DFT results

LDA run on Co7Ge4 [P-6m2], under biaxial strain of +1% in the (0001) plane finished: volume per atom = 11.6 Å³ per atom
r2SCAN run on Ca2LaGeP [P4mm] finished: formation energy = -0.62 eV/atom